DFT results

| Compound | Symmetry | Method | Result |
|---|---|---|---|
| intermetallic KNa$_2$ | P$\bar{3}$m1 | DFT-r2SCAN | theoretical density 0.96 g cm⁻³; ΔE vs. competing phases 33 meV atom⁻¹; crystal binding energy relative to isolated atoms 0.97 eV atom⁻¹; density of states at the Fermi energy 0.54 per eV per atom |
| magnesium zinc telluride (Mg$_3$ZnTe$_4$) | P$\bar{4}$3m | DFT-r2SCAN | highest directional κ$_L$ at 300 K (r2SCAN) 11.65 W/(m K) |